Crystal & Symmetry & System & Method & Longest center-to-vertex distance in the O coordination polyhedron [angstrom] & ΔV/V_0 [%] \\
\hline
C10H22MgN4O16P4 & P-1 & at 8 GPa & rVV10 & 1.759 & -16.78 \\
monoclinic Bi2MgO4 & No. 12 & under an applied pressure of 4.5 GPa & DFT-HSE06 & 2.321 & -7.487 \\